{"formula": "TiRu6Rh", "sg": "Fm-3m", "xc": "LDA", "density of states within about 0.2 eV of the Fermi energy [states/eV per atom]": 1.001}
{"formula": "ZrMoGe2Sb2", "sg": "P4mm", "xc": "PBEsol", "density of states within about 0.2 eV of the Fermi energy [states/eV per atom]": 0.393, "isotropic shear modulus μ (Hill approximation) [GPa]": 81.58, "modulus of elasticity (Hill average) [GPa]": 201.4, "single-crystal elastic constant C11 [GPa]": 199.7, "single-crystal elastic constant C12 [GPa]": 93.32, "single-crystal elastic constant C13 [GPa]": 75.83}
{"formula": "V4SiSnC2", "sg": "P-6m2", "case": "on the lattice of V4GaSnC2", "xc": "PBEsol", "density of states within about 0.2 eV of the Fermi energy [states/eV per atom]": 0.710}
{"formula": "tantalum iridium germanide TaIrGe", "sg": "P-62m", "case": "in the unit cell of TaNiGe", "xc": "optPBE-vdW", "density of states within about 0.2 eV of the Fermi energy [states/eV per atom]": 0.789}